In the lab, KNa2Sb (Fm-3m) shows a band gap of 1.0 eV.
Task: estimate the HSE06's gap, shifted by Allen-Heine-Cardona theory (PBEsol) and a learned potential's expansion (of a structure that only it relaxed) result for KNa2Sb (Fm-3m).
Answer: theoretical band gap at 300 K 1.25 eV

Task: estimate the DFT-HSE06 result for CsMgAs (P2_13).
Answer: theoretical least direct gap 1.79 eV